{"compound": "FeIn₂TeO₈", "space_group": "Cmmm", "method": "r2SCAN+U", "mean Bader charge (Fe) [e]": 2.01, "mean Bader charge (In) [e]": 2.05, "mean Bader charge (Te) [e]": 3.45, "mean Bader charge (O) [e]": -1.20}
{"compound": "K₂PdO₂", "space_group": "Immm", "method": "DFT (r2SCAN)", "field gradient Vzz (K) [×10²¹ V/m²]": 1.58, "field gradient's asymmetry (K)": 0.42, "quadrupole coupling size (K) [MHz]": 2.30, "highest NQR line (K) [MHz]": 1.19, "field gradient Vzz (O) [×10²¹ V/m²]": -8.30, "field gradient's asymmetry (O)": 0.60}
{"compound": "LiLa₂Rh₄P₃", "space_group": "P-4m2", "method": "DFT (r2SCAN)", "states at the Fermi level per eV per atom of its element (La 5d)": 0.33, "states at the Fermi level per eV per atom of its element (La 4f)": 0.059, "states at the Fermi level per eV per atom of its element (Rh 4d)": 0.42, "states at the Fermi level per eV per atom of its element (P 3p)": 0.22}
{"compound": "Hf₄PtGa₃", "space_group": "Pmm2", "method": "DFT (r2SCAN)", "electrons per atom (filled shells, Ga 4p)": 2.5, "band centre from the Fermi level (filled shells, Ga 4p) [eV]": -2.83}
{"compound": "calcium thioaluminate (CaAl₂S₄)", "space_group": "Cccm", "method": "DFT (r2SCAN)", "shear modulus [GPa]": 26.3, "Young's modulus [GPa]": 65.9, "Poisson ratio": 0.25, "density [g/cm³]": 2.40, "hydrostatic bulk modulus [GPa]": 42.3, "universal anisotropy index": 1.1}
{"compound": "Ba₄Cu₂O₇", "space_group": "P2₁/c", "method": "DFT (r2SCAN)", "elastic constant (C44) [GPa]": 46.9, "elastic constant (C55) [GPa]": 43.8, "elastic constant (C66) [GPa]": 37.6, "elastic constant (C15) [GPa]": 12.1, "elastic constant (C25) [GPa]": 2.6, "elastic constant (C35) [GPa]": -1.9}
{"compound": "YCrMnSi₂", "space_group": "I-4m2", "method": "DFT (r2SCAN)", "reflectance (450 nm) [%]": 50, "reflectance (550 nm) [%]": 49, "reflectance (633 nm) [%]": 50, "reflectance (650 nm) [%]": 50}
{"compound": "EuCuCmTe₃", "space_group": "Cmcm", "method": "r2SCAN+rVV10", "formation energy [eV/atom]": -1.3}
{"compound": "Ta6CrRu", "space_group": "I4/mmm", "method": "DFT (r2SCAN)", "interband ε2 (0.5 eV)": 63, "interband ε2 (0.75 eV)": 36, "interband ε2 (1 eV)": 35, "interband ε2 (1.25 eV)": 35, "interband ε2 (1.5 eV)": 31, "interband ε2 (2 eV)": 23}
{"compound": "GdPd₂Si", "space_group": "Pnma", "method": "DFT (r2SCAN)", "states at the Fermi level per eV per atom of its element (Gd 5d)": 0.56, "states at the Fermi level per eV per atom of its element (Gd 4f)": 0.023, "states at the Fermi level per eV per atom of its element (Pd 4d)": 0.18, "states at the Fermi level per eV per atom of its element (Si 3p)": 0.38}
{"compound": "K₃Na₂AlF₉", "space_group": "P-3m1", "method": "DFT (r2SCAN)", "mean Bader charge (K) [e]": 0.90, "mean Bader charge (Na) [e]": 0.89, "mean Bader charge (Al) [e]": 2.64, "mean Bader charge (F) [e]": -0.79}
{"compound": "tellurium pentoxide (Te₂O₅)", "space_group": "P2₁", "method": "DFT (r2SCAN)", "bulk modulus [GPa]": 52}
{"compound": "VRh₃Zn₂", "space_group": "Cmmm", "method": "DFT (r2SCAN)", "resistivity times mean free path along worst axis [×10⁻¹⁶ Ω m²]": 45.6}
{"compound": "Ba₈Ag₂P", "space_group": "C2/m", "method": "DFT (r2SCAN)", "mean Bader basin volume (Ba) [Å³]": 52.0, "mean Bader basin volume (Ag) [Å³]": 56.3, "mean Bader basin volume (P) [Å³]": 43.4}
{"compound": "NdCrGe3", "space_group": "P63/mmc", "method": "DFT (r2SCAN)", "mean Bader charge (Nd) [e]": 1.56, "mean Bader charge (Cr) [e]": 0.68, "mean Bader charge (Ge) [e]": -0.75}
{"compound": "Ba₄CaMg₅", "space_group": "P4/mmm", "method": "DFT (r2SCAN)", "absorption of a small sphere in water (400 to 700 nm) [μm²/μm³]": 30, "absorption of a small sphere in water (700 to 1350 nm) [μm²/μm³]": 10}
{"compound": "Ca₂PtZn", "space_group": "P2₁/m", "method": "DFT (r2SCAN)", "resistivity times mean free path along worst axis [×10⁻¹⁶ Ω m²]": 25.3}
{"compound": "C24H20Cl2N4", "space_group": "P-1", "method": "r2SCAN+rVV10", "nearest neighbours (C–H) [Å]": 1.08, "nearest neighbours (C–N) [Å]": 1.27, "nearest neighbours (C–C) [Å]": 1.37, "nearest neighbours (C–Cl) [Å]": 1.75}
{"compound": "KMnInCl₄", "space_group": "P2₁/m", "method": "r2SCAN+U+rVV10", "nearest neighbours (Mn–Cl) [Å]": 2.34, "nearest neighbours (In–Cl) [Å]": 3.07, "nearest neighbours (K–Cl) [Å]": 3.12}
{"compound": "LaIrO5", "space_group": "P-1", "method": "DFT (r2SCAN)", "elastic constant (C45) [GPa]": 1.1, "elastic constant (C46) [GPa]": -14.9, "elastic constant (C56) [GPa]": -25.2}
{"compound": "BaMgAgGe2", "space_group": "I-4m2", "method": "DFT (r2SCAN)", "elastic constant (C11) [GPa]": 105, "elastic constant (C12) [GPa]": 27.4, "elastic constant (C13) [GPa]": 35.5, "elastic constant (C33) [GPa]": 93.6, "elastic constant (C44) [GPa]": 50.3, "elastic constant (C66) [GPa]": 32.6}
{"compound": "Sr₂Mg₁₇", "space_group": "R-3m", "method": "DFT (r2SCAN)", "colour CIELAB (L*)": 93, "colour CIELAB (a*)": -1, "colour CIELAB (b*)": 0.00, "colour CIELAB (C*)": 1}
{"compound": "BaSr7Cu3Co5O24", "space_group": "Cm", "method": "r2SCAN+U", "magnetic moment [μB/atom]": 0.4}
{"compound": "Pd₄Zn", "space_group": "Fdd2", "method": "DFT (r2SCAN)", "interband ε2 (0.5 eV)": 86, "interband ε2 (0.75 eV)": 63, "interband ε2 (1 eV)": 48, "interband ε2 (1.25 eV)": 37, "interband ε2 (1.5 eV)": 30, "interband ε2 (2 eV)": 24}